Simulation summary

α-cristobalite SiO2(101) surface with 4.9 single silanol groups per nm², band of the Si-O stretch of OH bonded to Si (2 modes per cell) at the reacting site before the step Hf-O-H* + GaMe3 → Hf-O-GaMe2* + CH4 (earlier: HfCl4 binds at O-H and loses Cl as HCl, then H2O replaces the grafted group's Cl with OH, releasing HCl (three times)), 1.6 nm² surface cell
functional: rev-vdW-DF2
mean length of the stretching bonds: 1.629 Å